Simulation summary

formula	symmetry	system	method	remark	result	observed
orthorhombic W$_{2}$MoPt	Pmmm	-	HSE06	-	computed E$_{g}$ 0.00 eV	-
monoclinic LHO	C2/m	-	r²SCAN+D3(BJ)-ATM	-	static ε$_{r}$ 11.0	La2Hf2O7 (amorphous): static permittivity = 18 (approximate, MBD film on Si)
monoclinic Au$_{4}$AgIn	C2/m	+1.6% [001] uniaxial strain	r2SCAN	-	unit-cell parameter a 5.016 angstrom; b 8.924 angstrom; c lattice constant 5.068 angstrom; crystallographic density D$_{x}$ 15.46 g cm⁻³; average nearest-neighbor distance 2.911 angstrom; shortest center-to-vertex distance in the Ag coordination polyhedron 2.913 angstrom	-
ReSSe	P-3m1	-	rVV10	-	lowest zone-center optical phonon frequency (negative if imaginary) 15.64 cm⁻¹	-
hexagonal BaLiSn	P6$_{3}$/mmc	-	PBEsol	-	electronic DOS in a window of about ±0.2 eV centered on the Fermi energy 1.137 states/eV per atom; G$_{Hill}$ 10.06 GPa; Young's modulus E in the Hill approximation 26.34 GPa; C$_{11}$ 57.03 GPa; C$_{12}$ 18.89 GPa; C$_{13}$ 17.37 GPa	-
tetragonal Mg$_{2}$LaPtGa	I4mm	-	rVV10	-	electronic DOS in a window of about ±0.2 eV centered on the Fermi energy 0.644 states/eV per atom	-
orthorhombic MgCu$_{2}$SiSe$_{4}$	Pmn2$_{1}$	+2.4% [010] uniaxial strain	LDA	-	strain-induced change in total energy 2.627 meV per atom; longitudinal stress in uniaxial tension (+) or compression (−) 1.705 GPa	-
orthorhombic Al$_{5}$As$_{3}$Se$_{3}$	Pmm2	-	MS1	-	formation energy from the elements -0.76 eV/atom	-
tetragonal CdSn$_{3}$Se$_{4}$	P4/mmm	-	PET-OMat-S (machine-learned potential)	-	V/N 26.8 A^3/atom	-
trigonal SrOs$_{2}$O$_{6}$	P-31m	-	HSE06	-	V/N 13.9 A^3/atom	-
tetragonal InGaAsP	P-4m2	+0.75% [001] uniaxial strain	PBEsol	-	computed E$_{g}$ 0.33 eV	-
tetragonal V$_{8}$Au	I4/mmm	+1% (001) biaxial strain	PET-OMat-S (machine-learned potential)	-	V/N 14.0 A^3/atom	-
rhombohedral ZnHfO$_{3}$	R3c	-	MACE-MPA-0 (machine-learned potential)	doubtful	V/N 12.1 A^3/atom	-
alpha-zinc pyrovanadate	-	-0.5% [001] uniaxial strain	PBEsol	-	lowest zone-center optical phonon frequency (negative if imaginary) 72.03 cm⁻¹; mean electronic dielectric constant ε$_{∞}$ 4.479; direction-averaged n(0) 2.116	-
tetragonal Sr$_{2}$Si$_{3}$Al$_{5}$	P-4m2	-	GAM	doubtful: it relaxed to a cell whose proportions differ from the given one's by over 8%	formation energy from the elements 0.21 eV/atom	-
orthorhombic CaPdZn	Imma	-	optB88-vdW	-	V/N 19.3 A^3/atom	-
trigonal ordered In$_{0.5}$Ga$_{0.5}$As	P3m1	-	PBEsol	doubtful	κ$_{L}$ along the c axis at 300 K 10.27 W m⁻¹ K⁻¹	In0.5Ga0.5As (alloy, F-43m): thermal conductivity = 0.05 W/(cm K) (polycrystal, lattice part, minimum of the alloy series)
YAgSe2	C2	-	PBEsol	-	hole effective mass m$_{h}$* harmonically averaged over directions 0.477 m0; G$_{Hill}$ 20.62 GPa; Young's modulus E in the Hill approximation 55.55 GPa; Hill-averaged Poisson ratio 0.347; isotropic aggregate V$_{P}$ 3.769 km/s	-
trigonal BaSr$_{2}$Sb$_{2}$	P-3m1	-	AFQMC	-	crystal binding energy relative to isolated atoms 3.341 eV/atom	-
trigonal BaMgPd$_{2}$In$_{2}$	P-3m1	-	PBEsol	-	bulk elastic modulus 59 GPa	-
rhombohedral Hf$_{2}$V$_{3}$Mn	R-3m	-	PBEsol	-	bulk elastic modulus 177 GPa	-
SrCaZn	P4/nmm	-	PET-OMat-S (machine-learned potential)	-	bulk elastic modulus 20 GPa	-
monoclinic SbFeO$_{3}$	Pm	-	BLYP	not the ground state; doubtful: it includes the strain energy of another functional's geometry	formation energy from the elements -1.21 eV/atom	-
orthorhombic La$_{2}$Au$_{4}$Zn$_{2}$GaSn	C222	-	optB88-vdW	-	formation energy from the elements -0.57 eV/atom	-